Computed values

Crystal	Space group	Case	Method	Remark	Result	expt.
yttrium pyrogermanate	P4₃2₁2	-	r2SCAN, harmonic	-	lowest optical phonon at Γ (negative if imaginary) by r2SCAN 65 cm⁻¹; highest phonon at Γ without the LO shift by r2SCAN 887 cm⁻¹; lowest phonon among the waves that double the cell (negative if imaginary) by r2SCAN 38 cm⁻¹; most imaginary phonon (negative, or 0 if there is none) by r2SCAN 0 cm⁻¹; top of the phonon spectrum by r2SCAN 896 cm⁻¹; mean phonon frequency by r2SCAN 378 cm⁻¹	-
Pt₂Bi₃Sb(100) surface	P2₁	-	RPBE	-	adsorption energy of H by RPBE 0.14 eV	-
ScSbO₄	P2/c	-	DFT (r2SCAN)	-	bulk modulus 182 GPa	-
LiNbO3-type zinc metastannate(11-20) surface	-	-	r2SCAN+rVV10	-	ionization potential 7.2 eV	-
CaCl2-type platinum dioxide	-	interstitial nitrogen atom	DFT (r2SCAN)	-	binding energy of one added N atom -3.73 eV; volume that one added N atom takes up 10.0 Å³; change of the cell's net moment with one N atom added 1 μB	-
GaSiTe	R-3m	-	HSE06+D3	-	calculated least direct gap 1.60 eV; calculated band gap with spin-orbit coupling 0.85 eV; density 4.92 g/cm³; energy above competing phases 27 meV/atom	-
CuZn₂AlS₄	I-4	-	DFT (r2SCAN)	-	net magnetic moment 0.0 μB per atom	-
Hf3Zr6O	Cmc21	(061) surface	DFT (r2SCAN)	on the Hf3Zr6O side of (061), next to Zr	barrier to splitting adsorbed H2 in r2SCAN 0.09 eV; energy of H2's fragments side by side in r2SCAN -2.19 eV; transition-state energy for splitting H2 in r2SCAN -0.46 eV	-
ordered Zr₀.₈Ti₀.₂N	I4/m	neutral vacant nitrogen site	DFT (r2SCAN)	-	change of the net moment by a vacancy 0.00 μB	-
MgVO₃	Cmcm	transition: Néel	r2SCAN fit to orders	-	mean-field Néel temperature by the fit to orders 45 K; Curie-Weiss temperature by the fit to orders 41 K; magnon bandwidth by the fit to orders 46 meV; magnon speed by the fit to orders 1.9 km/s	-
SrBi₁₆Ni₇O₄₈	C2/m	-	r2SCAN+U	-	volume 13 Å³ per atom	-
epsilon-FeSi-type nickel monosilicide	-	-	DFT (r2SCAN)	-	mean energy of a set of vacancies -0.36 eV	-
ordered Mg₀.₂Hg₀.₈Te	I-4	start: HSE06	GW (G0W0 from HSE06)	-	calculated band gap 0.8 eV	-
Hf3NbMn8	P3m1	no spin	DFT (r2SCAN)	-	bulk modulus 232 GPa	-
RbNa2Bi	Pmmn	(111) surface	r2SCAN+rVV10	-	surface energy 0.3 J/m²	-
Rb2ZnSnTe4	I-4	-	hybrid DFT (HSE06)	-	net magnetic moment 0.0 μB per atom	-
chalcopyrite BeSnAs₂(110) surface	I-42d	-	DFT (r2SCAN)	-	ionization potential 5.2 eV	-
strontium tellurate	Pbcn	-	hybrid DFT (HSE06)	-	calculated least direct gap 4.34 eV	-
NaGdBr₄	P2/c	-	r2SCAN+rVV10	-	bulk modulus 21 GPa	-
brezinaite (Cr₃S₄)	-	(100) face	DFT (r2SCAN)	on (100), next to S	barrier to splitting gaseous H2 in r2SCAN 1.955 eV; transition-state energy for splitting H2 in r2SCAN 1.95 eV	-
cristobalite-type boron phosphate(112) surface	-	-	DFT (r2SCAN)	-	surface energy 0.9 J/m²	-
Ca₃MgO	Pm-3m	-	DFT (r2SCAN)	-	shear modulus 26 GPa; Young's modulus 66 GPa	-
jervisite (NaScSi₂O₆)	-	-	hybrid DFT (HSE06)	-	net magnetic moment 0.0 μB per atom	-
Co₂Ni₃	R-3m	-	DFT (r2SCAN)	-	density 9.22 g/cm³; energy above competing phases 26 meV/atom; cohesive energy 4.68 eV/atom; states at Fermi level 0.97 per eV per atom	Co0.4Ni0.6 (alloy, Fm-3m): density 9 g/cm³ (film, electrodeposited)